First-principles data

LiBa2Sr2Bi3O12 (Fmmm) by r2SCAN => hole mass (harmonic mean over directions) 1.211 m_e